Computed values

monoclinic KW3Si6 (space group C2/m, monoclinic) / r2SCAN+rVV10 / volume per atom 18.9 Å^3/atom
tetragonal CsY3Ru8Ge4Si2As2 (space group P4mm, tetragonal) / r2SCAN meta-GGA / volume per atom 19.2 Å^3/atom